Within r²SCAN + spin-orbit coupling, electron transport in Na$_{3}$Ga(HPO$_{4}$)(PO$_{4}$)(OH) in C2/m, monoclinic is found to have an absolute Seebeck coefficient S(T = 600 K) at doping level N = 1e+18 cm⁻³ of -494 uV/K, an absolute Seebeck coefficient S(T = 600 K) at doping level N = 1e+19 cm⁻³ of -298 uV/K and an absolute Seebeck coefficient S(T = 600 K) at doping level N = 1e+20 cm⁻³ of -124 uV/K.
Within r²SCAN + spin-orbit coupling, holes in CuInZrSe3 in Cmcm (remark: The undoped crystal's own electrons and holes change the coefficient by 10 μV/K or more up to 10¹⁹ per cm³ at 600 K and up to 10²⁰ at 900 K, and the second set's often at heavier doping and lower temperature too. Those values hang on the gap, and on giving electrons and holes the same relaxation time. r2SCAN usually makes a gap too narrow. HSE06 gives these bands a gap of 0.78 eV) is found to have an absolute Seebeck coefficient S(T = 600 K) at doping level N = 1e+18 cm⁻³ of 160 uV/K, an absolute Seebeck coefficient S(T = 600 K) at doping level N = 1e+19 cm⁻³ of 388 uV/K, an absolute Seebeck coefficient S(T = 600 K) at doping level N = 1e+20 cm⁻³ of 226 uV/K and an absolute Seebeck coefficient S(T = 600 K) at doping level N = 1e+21 cm⁻³ of 82 uV/K.
Within r²SCAN+U + spin-orbit coupling, electron transport in HT-LCO is found to have an absolute Seebeck coefficient S(T = 600 K) at doping level N = 1e+18 cm⁻³ of -823 uV/K, an absolute Seebeck coefficient S(T = 600 K) at doping level N = 1e+19 cm⁻³ of -625 uV/K, an absolute Seebeck coefficient S(T = 600 K) at doping level N = 1e+20 cm⁻³ of -427 uV/K and an absolute Seebeck coefficient S(T = 600 K) at doping level N = 1e+21 cm⁻³ of -236 uV/K.
Within HSE06 + spin-orbit coupling, electron transport in CaMg$_{2}$Bi$_{2}$ in P$\bar{3}$m1, trigonal is found to have an absolute Seebeck coefficient S(T = 600 K) at doping level N = 1e+18 cm⁻³ of -562 uV/K, an absolute Seebeck coefficient S(T = 600 K) at doping level N = 1e+19 cm⁻³ of -395 uV/K, an absolute Seebeck coefficient S(T = 600 K) at doping level N = 1e+20 cm⁻³ of -211 uV/K and an absolute Seebeck coefficient S(T = 600 K) at doping level N = 1e+21 cm⁻³ of -70 uV/K.
Positive charge carriers (holes) in In$_{2}$SeS$_{2}$ in P$\bar{3}$m1, trigonal was studied in r²SCAN + spin-orbit coupling (remark: The undoped crystal's own electrons and holes change the coefficient by 10 μV/K or more up to 10¹⁸ per cm³ at 600 K and up to 10²⁰ at 900 K, and the second set's often at heavier doping and lower temperature too. Those values, of which some even have their sign reversed, hang on the gap, and on giving electrons and holes the same relaxation time. r2SCAN usually makes a gap too narrow. HSE06 gives these bands a gap of 1.02 eV), where its absolute Seebeck coefficient S(T = 600 K) at doping level N = 1e+18 cm⁻³ equals 421 uV/K, its absolute Seebeck coefficient S(T = 600 K) at doping level N = 1e+19 cm⁻³ equals 563 uV/K, its absolute Seebeck coefficient S(T = 600 K) at doping level N = 1e+20 cm⁻³ equals 371 uV/K and its absolute Seebeck coefficient S(T = 600 K) at doping level N = 1e+21 cm⁻³ equals 183 uV/K.
Electrons in CaCu2Si2 in I4/mmm was studied in r²SCAN + spin-orbit coupling (remark: The undoped crystal's own electrons and holes change the coefficient by 10 μV/K or more up to 10²¹ per cm³ at 300 K, up to 10²¹ at 600 K and up to 10²¹ at 900 K, and the second set's often at heavier doping and lower temperature too. Those values, of which some even have their sign reversed, hang on the overlap, and on giving electrons and holes the same relaxation time. r2SCAN can close a real gap), where its absolute Seebeck coefficient S(T = 600 K) at doping level N = 1e+18 cm⁻³ equals 3 uV/K, its absolute Seebeck coefficient S(T = 600 K) at doping level N = 1e+19 cm⁻³ equals 3 uV/K, its absolute Seebeck coefficient S(T = 600 K) at doping level N = 1e+20 cm⁻³ equals 3 uV/K and its absolute Seebeck coefficient S(T = 600 K) at doping level N = 1e+21 cm⁻³ equals 3 uV/K.
Holes in Ba4SnF10 in I4/m was studied in r²SCAN + spin-orbit coupling (remark: The holes are so heavy that they may hop rather than move in bands, which the calculation assumes), where its absolute Seebeck coefficient S(T = 600 K) at doping level N = 1e+18 cm⁻³ equals 767 uV/K, its absolute Seebeck coefficient S(T = 600 K) at doping level N = 1e+19 cm⁻³ equals 568 uV/K, its absolute Seebeck coefficient S(T = 600 K) at doping level N = 1e+20 cm⁻³ equals 369 uV/K and its absolute Seebeck coefficient S(T = 600 K) at doping level N = 1e+21 cm⁻³ equals 161 uV/K.
Within r²SCAN + spin-orbit coupling, positive charge carriers (holes) in BaSrAg$_{2}$As$_{2}$ in P$\bar{3}$m1, trigonal (remark: The undoped crystal's own electrons and holes change the coefficient by 10 μV/K or more up to 10¹⁸ per cm³ at 600 K and up to 10¹⁹ at 900 K, and the second set's often at heavier doping and lower temperature too. Those values hang on the gap, and on giving electrons and holes the same relaxation time. r2SCAN usually makes a gap too narrow. HSE06 gives these bands a gap of 0.52 eV) is found to have an absolute Seebeck coefficient S(T = 600 K) at doping level N = 1e+18 cm⁻³ of 227 uV/K, an absolute Seebeck coefficient S(T = 600 K) at doping level N = 1e+19 cm⁻³ of 249 uV/K and an absolute Seebeck coefficient S(T = 600 K) at doping level N = 1e+20 cm⁻³ of 108 uV/K.
Within r²SCAN + spin-orbit coupling, electron transport in CuVO$_{4}$ in Imma, orthorhombic (remark: The undoped crystal's own electrons and holes change the coefficient by 10 μV/K or more up to 10²⁰ per cm³ at 600 K and up to 10²⁰ at 900 K, and the second set's often at heavier doping and lower temperature too. Those values, of which some even have their sign reversed, hang on the gap, and on giving electrons and holes the same relaxation time. r2SCAN usually makes a gap too narrow. HSE06 gives these bands a gap of 1.88 eV) is found to have an absolute Seebeck coefficient S(T = 600 K) at doping level N = 1e+18 cm⁻³ of 73 uV/K, an absolute Seebeck coefficient S(T = 600 K) at doping level N = 1e+19 cm⁻³ of -135 uV/K, an absolute Seebeck coefficient S(T = 600 K) at doping level N = 1e+20 cm⁻³ of -388 uV/K and an absolute Seebeck coefficient S(T = 600 K) at doping level N = 1e+21 cm⁻³ of -204 uV/K.
Within r²SCAN + spin-orbit coupling, electron transport in Ag$_{2}$GaAlSe$_{4}$ in I$\bar{4}$, tetragonal is found to have an absolute Seebeck coefficient S(T = 600 K) at doping level N = 1e+18 cm⁻³ of -335 uV/K, an absolute Seebeck coefficient S(T = 600 K) at doping level N = 1e+19 cm⁻³ of -156 uV/K and an absolute Seebeck coefficient S(T = 600 K) at doping level N = 1e+20 cm⁻³ of -49 uV/K.
Within r²SCAN + spin-orbit coupling, electron transport in Li$_{2}$SnS$_{3}$ in C2/c, monoclinic is found to have an absolute Seebeck coefficient S(T = 600 K) at doping level N = 1e+18 cm⁻³ of -643 uV/K, an absolute Seebeck coefficient S(T = 600 K) at doping level N = 1e+19 cm⁻³ of -446 uV/K, an absolute Seebeck coefficient S(T = 600 K) at doping level N = 1e+20 cm⁻³ of -257 uV/K and an absolute Seebeck coefficient S(T = 600 K) at doping level N = 1e+21 cm⁻³ of -99 uV/K.
Positive charge carriers (holes) in Sr$_{3}$MgSb$_{2}$O$_{9}$ in P$\bar{3}$m1, trigonal was studied in r²SCAN + spin-orbit coupling, where its absolute Seebeck coefficient S(T = 600 K) at doping level N = 1e+18 cm⁻³ equals 793 uV/K, its absolute Seebeck coefficient S(T = 600 K) at doping level N = 1e+19 cm⁻³ equals 594 uV/K, its absolute Seebeck coefficient S(T = 600 K) at doping level N = 1e+20 cm⁻³ equals 397 uV/K and its absolute Seebeck coefficient S(T = 600 K) at doping level N = 1e+21 cm⁻³ equals 204 uV/K.
Within r²SCAN + spin-orbit coupling, electrons in Cd2Sn2As3P in C2 (remark: The undoped crystal's own electrons and holes change the coefficient by 10 μV/K or more up to 10¹⁸ per cm³ at 600 K and up to 10¹⁸ at 900 K, and the second set's often at heavier doping and lower temperature too. Those values hang on the gap, and on giving electrons and holes the same relaxation time. r2SCAN usually makes a gap too narrow. HSE06 gives these bands a gap of 0.50 eV) is found to have an absolute Seebeck coefficient S(T = 600 K) at doping level N = 1e+18 cm⁻³ of -136 uV/K and an absolute Seebeck coefficient S(T = 600 K) at doping level N = 1e+19 cm⁻³ of -71 uV/K.
Positive charge carriers (holes) in LiB$_{13}$C$_{2}$ in Imma, orthorhombic was studied in r²SCAN + spin-orbit coupling, where its absolute Seebeck coefficient S(T = 600 K) at doping level N = 1e+18 cm⁻³ equals 624 uV/K, its absolute Seebeck coefficient S(T = 600 K) at doping level N = 1e+19 cm⁻³ equals 427 uV/K, its absolute Seebeck coefficient S(T = 600 K) at doping level N = 1e+20 cm⁻³ equals 236 uV/K and its absolute Seebeck coefficient S(T = 600 K) at doping level N = 1e+21 cm⁻³ equals 120 uV/K.
Within r²SCAN + spin-orbit coupling, electron transport in Ca$_{2}$MgBiN in P4/mmm, tetragonal (remark: The undoped crystal's own electrons and holes change the coefficient by 10 μV/K or more up to 10¹⁹ per cm³ at 300 K, up to 10¹⁹ at 600 K and up to 10²⁰ at 900 K, and the second set's often at heavier doping and lower temperature too. Those values, of which some even have their sign reversed, hang on the overlap, and on giving electrons and holes the same relaxation time. r2SCAN can close a real gap. HSE06 gives these bands no gap) is found to have an absolute Seebeck coefficient S(T = 600 K) at doping level N = 1e+18 cm⁻³ of 9 uV/K, an absolute Seebeck coefficient S(T = 600 K) at doping level N = 1e+19 cm⁻³ of -3 uV/K and an absolute Seebeck coefficient S(T = 600 K) at doping level N = 1e+20 cm⁻³ of -64 uV/K.
Within r²SCAN + spin-orbit coupling, electrons in Lu(OH)2Cl in P21/m is found to have an absolute Seebeck coefficient S(T = 600 K) at doping level N = 1e+18 cm⁻³ of -597 uV/K, an absolute Seebeck coefficient S(T = 600 K) at doping level N = 1e+19 cm⁻³ of -400 uV/K, an absolute Seebeck coefficient S(T = 600 K) at doping level N = 1e+20 cm⁻³ of -211 uV/K and an absolute Seebeck coefficient S(T = 600 K) at doping level N = 1e+21 cm⁻³ of -76 uV/K.
Within r²SCAN + spin-orbit coupling, holes in Ba2PtO3 in Immm (remark: The undoped crystal's own electrons and holes change the coefficient by 10 μV/K or more up to 10¹⁸ per cm³ at 300 K, up to 10²⁰ at 600 K and up to 10²⁰ at 900 K, and the second set's often at heavier doping and lower temperature too. Those values, of which some even have their sign reversed, hang on the gap, and on giving electrons and holes the same relaxation time. r2SCAN usually makes a gap too narrow. HSE06 gives these bands a gap of 1.71 eV) is found to have an absolute Seebeck coefficient S(T = 600 K) at doping level N = 1e+18 cm⁻³ of -273 uV/K, an absolute Seebeck coefficient S(T = 600 K) at doping level N = 1e+19 cm⁻³ of -13 uV/K, an absolute Seebeck coefficient S(T = 600 K) at doping level N = 1e+20 cm⁻³ of 304 uV/K and an absolute Seebeck coefficient S(T = 600 K) at doping level N = 1e+21 cm⁻³ of 138 uV/K.
Within r²SCAN + spin-orbit coupling, positive charge carriers (holes) in Zn$_{3}$Ta$_{2}$O$_{8}$ in C2/c, monoclinic (remark: The holes are so heavy that they may hop rather than move in bands, which the calculation assumes) is found to have an absolute Seebeck coefficient S(T = 600 K) at doping level N = 1e+18 cm⁻³ of 817 uV/K, an absolute Seebeck coefficient S(T = 600 K) at doping level N = 1e+19 cm⁻³ of 619 uV/K, an absolute Seebeck coefficient S(T = 600 K) at doping level N = 1e+20 cm⁻³ of 420 uV/K and an absolute Seebeck coefficient S(T = 600 K) at doping level N = 1e+21 cm⁻³ of 222 uV/K.
Electron transport in GeSeS in P2$_{1}$/c, monoclinic was studied in HSE06 + spin-orbit coupling, where its absolute Seebeck coefficient S(T = 600 K) at doping level N = 1e+18 cm⁻³ equals -594 uV/K, its absolute Seebeck coefficient S(T = 600 K) at doping level N = 1e+19 cm⁻³ equals -397 uV/K, its absolute Seebeck coefficient S(T = 600 K) at doping level N = 1e+20 cm⁻³ equals -209 uV/K and its absolute Seebeck coefficient S(T = 600 K) at doping level N = 1e+21 cm⁻³ equals -73 uV/K.
Positive charge carriers (holes) in Sr$_{3}$P$_{4}$O$_{13}$ (strontium tetraphosphate) in P$\bar{1}$, triclinic was studied in HSE06 + spin-orbit coupling (remark: The holes are so heavy that they may hop rather than move in bands, which the calculation assumes), where its absolute Seebeck coefficient S(T = 600 K) at doping level N = 1e+18 cm⁻³ equals 745 uV/K, its absolute Seebeck coefficient S(T = 600 K) at doping level N = 1e+19 cm⁻³ equals 546 uV/K, its absolute Seebeck coefficient S(T = 600 K) at doping level N = 1e+20 cm⁻³ equals 347 uV/K and its absolute Seebeck coefficient S(T = 600 K) at doping level N = 1e+21 cm⁻³ equals 142 uV/K.
Within r²SCAN + spin-orbit coupling, positive charge carriers (holes) in BaAl$_{2}$Si$_{3}$O$_{4}$N$_{4}$ in Cmc2$_{1}$, orthorhombic is found to have an absolute Seebeck coefficient S(T = 600 K) at doping level N = 1e+18 cm⁻³ of 747 uV/K, an absolute Seebeck coefficient S(T = 600 K) at doping level N = 1e+19 cm⁻³ of 549 uV/K, an absolute Seebeck coefficient S(T = 600 K) at doping level N = 1e+20 cm⁻³ of 351 uV/K and an absolute Seebeck coefficient S(T = 600 K) at doping level N = 1e+21 cm⁻³ of 158 uV/K.
Electron transport in La$_{2}$CuSbS$_{5}$ in Ima2, orthorhombic was studied in r²SCAN + spin-orbit coupling, where its absolute Seebeck coefficient S(T = 600 K) at doping level N = 1e+18 cm⁻³ equals -672 uV/K, its absolute Seebeck coefficient S(T = 600 K) at doping level N = 1e+19 cm⁻³ equals -474 uV/K, its absolute Seebeck coefficient S(T = 600 K) at doping level N = 1e+20 cm⁻³ equals -277 uV/K and its absolute Seebeck coefficient S(T = 600 K) at doping level N = 1e+21 cm⁻³ equals -88 uV/K.
Holes in GaAlN2 in P3m1 was studied in HSE06 + spin-orbit coupling, where its absolute Seebeck coefficient S(T = 600 K) at doping level N = 1e+18 cm⁻³ equals 720 uV/K, its absolute Seebeck coefficient S(T = 600 K) at doping level N = 1e+19 cm⁻³ equals 522 uV/K, its absolute Seebeck coefficient S(T = 600 K) at doping level N = 1e+20 cm⁻³ equals 327 uV/K and its absolute Seebeck coefficient S(T = 600 K) at doping level N = 1e+21 cm⁻³ equals 155 uV/K.
Electron transport in LaSbO$_{4}$ (lanthanum orthoantimonate) in P2$_{1}$/c, monoclinic was studied in r²SCAN + spin-orbit coupling, where its absolute Seebeck coefficient S(T = 600 K) at doping level N = 1e+18 cm⁻³ equals -507 uV/K, its absolute Seebeck coefficient S(T = 600 K) at doping level N = 1e+19 cm⁻³ equals -312 uV/K and its absolute Seebeck coefficient S(T = 600 K) at doping level N = 1e+20 cm⁻³ equals -135 uV/K.
Within r²SCAN + spin-orbit coupling, positive charge carriers (holes) in pyrochlore-type lanthanum zirconate is found to have an absolute Seebeck coefficient S(T = 600 K) at doping level N = 1e+18 cm⁻³ of 789 uV/K, an absolute Seebeck coefficient S(T = 600 K) at doping level N = 1e+19 cm⁻³ of 590 uV/K, an absolute Seebeck coefficient S(T = 600 K) at doping level N = 1e+20 cm⁻³ of 392 uV/K and an absolute Seebeck coefficient S(T = 600 K) at doping level N = 1e+21 cm⁻³ of 197 uV/K.
Positive charge carriers (holes) in KBiO$_{2}$ in C2/c, monoclinic was studied in r²SCAN + spin-orbit coupling, where its absolute Seebeck coefficient S(T = 600 K) at doping level N = 1e+18 cm⁻³ equals 695 uV/K, its absolute Seebeck coefficient S(T = 600 K) at doping level N = 1e+19 cm⁻³ equals 497 uV/K, its absolute Seebeck coefficient S(T = 600 K) at doping level N = 1e+20 cm⁻³ equals 303 uV/K and its absolute Seebeck coefficient S(T = 600 K) at doping level N = 1e+21 cm⁻³ equals 133 uV/K.
Electron transport in BaS$_{3}$O$_{9}$ in P2$_{1}$, monoclinic was studied in r²SCAN + spin-orbit coupling (remark: The electrons are so heavy that they may hop rather than move in bands, which the calculation assumes), where its absolute Seebeck coefficient S(T = 600 K) at doping level N = 1e+18 cm⁻³ equals -766 uV/K, its absolute Seebeck coefficient S(T = 600 K) at doping level N = 1e+19 cm⁻³ equals -568 uV/K, its absolute Seebeck coefficient S(T = 600 K) at doping level N = 1e+20 cm⁻³ equals -369 uV/K and its absolute Seebeck coefficient S(T = 600 K) at doping level N = 1e+21 cm⁻³ equals -164 uV/K.
Within r²SCAN + spin-orbit coupling, electron transport in PaCl$_{5}$ (protactinium pentachloride) in C2/c, monoclinic (remark: The electrons are so heavy that they may hop rather than move in bands, which the calculation assumes) is found to have an absolute Seebeck coefficient S(T = 600 K) at doping level N = 1e+18 cm⁻³ of -798 uV/K, an absolute Seebeck coefficient S(T = 600 K) at doping level N = 1e+19 cm⁻³ of -599 uV/K, an absolute Seebeck coefficient S(T = 600 K) at doping level N = 1e+20 cm⁻³ of -400 uV/K and an absolute Seebeck coefficient S(T = 600 K) at doping level N = 1e+21 cm⁻³ of -196 uV/K.
Holes in Ba3Bi2Te2S4 in R-3m was studied in HSE06 + spin-orbit coupling, where its absolute Seebeck coefficient S(T = 600 K) at doping level N = 1e+18 cm⁻³ equals 78 uV/K, its absolute Seebeck coefficient S(T = 600 K) at doping level N = 1e+19 cm⁻³ equals 232 uV/K and its absolute Seebeck coefficient S(T = 600 K) at doping level N = 1e+20 cm⁻³ equals 82 uV/K.
Electrons in As2Te2Se in R-3m was studied in r²SCAN + spin-orbit coupling (remark: The undoped crystal's own electrons and holes change the coefficient by 10 μV/K or more up to 10¹⁸ per cm³ at 600 K and up to 10¹⁹ at 900 K, and the second set's often at heavier doping and lower temperature too. Those values hang on the gap, and on giving electrons and holes the same relaxation time. r2SCAN usually makes a gap too narrow. HSE06 gives these bands a gap of 0.62 eV), where its absolute Seebeck coefficient S(T = 600 K) at doping level N = 1e+18 cm⁻³ equals -347 uV/K, its absolute Seebeck coefficient S(T = 600 K) at doping level N = 1e+19 cm⁻³ equals -286 uV/K, its absolute Seebeck coefficient S(T = 600 K) at doping level N = 1e+20 cm⁻³ equals -167 uV/K and its absolute Seebeck coefficient S(T = 600 K) at doping level N = 1e+21 cm⁻³ equals -102 uV/K.
Positive charge carriers (holes) in InGaSnO$_{5}$ in P2/m, monoclinic was studied in r²SCAN + spin-orbit coupling (remark: The holes are so heavy that they may hop rather than move in bands, which the calculation assumes), where its absolute Seebeck coefficient S(T = 600 K) at doping level N = 1e+18 cm⁻³ equals 846 uV/K, its absolute Seebeck coefficient S(T = 600 K) at doping level N = 1e+19 cm⁻³ equals 648 uV/K, its absolute Seebeck coefficient S(T = 600 K) at doping level N = 1e+20 cm⁻³ equals 450 uV/K and its absolute Seebeck coefficient S(T = 600 K) at doping level N = 1e+21 cm⁻³ equals 252 uV/K.
Within HSE06 + spin-orbit coupling, electron transport in Y$_{2}$(CN$_{2}$)$_{3}$ (yttrium carbodiimide) in R$\bar{3}$c, rhombohedral is found to have an absolute Seebeck coefficient S(T = 600 K) at doping level N = 1e+18 cm⁻³ of -758 uV/K, an absolute Seebeck coefficient S(T = 600 K) at doping level N = 1e+19 cm⁻³ of -559 uV/K, an absolute Seebeck coefficient S(T = 600 K) at doping level N = 1e+20 cm⁻³ of -362 uV/K and an absolute Seebeck coefficient S(T = 600 K) at doping level N = 1e+21 cm⁻³ of -169 uV/K.